a-Si3N4 slab terminated by NH2 (4.3 nm⁻²) and NH (4.3 nm⁻²), reaction Mo(CO)6 → Mo(CO)5* + CO at a full inhibitor layer of CF3COOH (bound by CF3COOH + NH2* → C2O2F3* + NH3; 3.4 per nm²), 1.16 nm² cell; HSE06-D3(BJ)//r2SCAN+rVV10 (remark: not checked against measurements; its edge-sharing tetrahedra may be unusually reactive; one patch of a glass that a learned potential made; the slab has a lower form); ΔE_r for forming the adsorbed products from the non-interacting reactants: 1.20 eV; ΔE, separated reactants → separated products: 1.31 eV
Q³ α-cristobalite SiO2(101) surface (4.9 SiOH nm⁻²), band of the wag of CH2 bonded to two C (one mode per cell) at the reacting site after the step O-H* + Si(nPr)(OMe)3 → O-Si(nPr)(OMe)2* + MeOH, 1.6 nm² cell; r2SCAN+rVV10 (remark: such values missed their lab check in r2SCAN+rVV10; the product may have lower forms); harmonic frequency: 1359 cm-1
wz-Al0.67Sc0.33N with a cation-site Y concentration of 8.33%, (0001) film at -1% biaxial strain, one quasi-random Al28Sc16Y4N48 cell, single domain; DFT-PBEsol (remark: the same calculation in r2SCAN+rVV10 missed its lab check); d33,eff of a clamped film along the film normal: 12.63 pm/V
InGaZnO4 (amorphous), Zn atom (neighbours O at 1.95, 1.99, 2.04 and 2.09 Å; nearest metal Ga at 2.78 Å; 2.13 Å from the defect) at an O vacancy (charge +2; the missing O was bonded to 1 Ga and 3 Zn; nearest metals Zn at 2.1 Å, Zn at 2.6 Å, Zn at 2.7 Å, Ga at 2.9 Å and In at 3.5 Å); LAK on r2SCAN geometries (remark: such values missed their lab check; a learned potential made the glass); ⁶⁷Zn quadrupole coupling constant (C_Q): 22.3 MHz; EFG asymmetry parameter η: 0.32
amorphous In-Ga-Zn oxide (In:Ga:Zn = 4:1:1), O atom (bonded to 3 In and 1 Ga; 2.94 Å from the defect) at an O vacancy holding two H (charge +2; as one H on metal and a hydroxyl; the missing O was bonded to 2 In, 1 Ga and 1 Zn; nearest metals In at 1.6 Å, Ga at 2.4 Å, In at 2.5 Å, Zn at 2.8 Å and In at 3.7 Å); LAK on r2SCAN geometries (remark: such values missed their lab check; a learned potential made the glass); C_Q(¹⁷O): 3.40 MHz
rutile TiO2 with 2 Ga_Ti and 1 V_O per 8-f.u. cell, lowest arrangement found, (110) film clamped to the lattice of SnO2, space group P1, the ideal rutile cell's axes a ≤ b; DFT (LDA) (remark: not checked against measurements; for one orientation of the dopants; undoped rutile TiO2 comes out much too soft; includes local shifts around the defects); average polar shift of Ti in the a direction: 0.132 Å; average Ti polar off-centering along b: 0.028 Å; mean polar displacement Δ_Ti along c: 0.057 Å
reaction 1/2 [RhCl(PF3)2]2(g) + 1/6 SiH4(g) → Rh(s) + 2 PF3(g) + 1/6 SiCl2(g) + 2/3 HCl(g); optB88-vdW//rev-vdW-DF2 (remark: this method missed its lab check, putting depositions too far uphill); reaction energy (electronic): 1.09 eV; thermodynamic driving force as ΔG of reaction at 200 °C, each gas at 1 bar: -0.70 eV; thermodynamic driving force as ΔG of reaction at 300 °C, each gas at 1 bar: -1.04 eV; thermodynamic driving force as ΔG of reaction at 400 °C, each gas at 1 bar: -1.37 eV
indium zinc oxide (amorphous, 5 In per 1 Zn), O atom (bonded to 3 In and 1 Zn; to 2 In and 1 Zn without the defect; 3.00 Å from the defect) at interstitial H (charge -1; as a hydroxyl; nearest metals In at 2.4 Å, In at 2.7 Å, In at 2.7 Å, In at 2.7 Å and In at 2.8 Å); DFT-r2SCAN (remark: such values missed their lab check; a learned potential made the glass; it may ionize in a larger cell; metals trap two of the electrons, and in HSE06 such forms are almost never as stable as charge +1); C_Q(¹⁷O): -3.01 MHz; EFG asymmetry parameter η: 0.73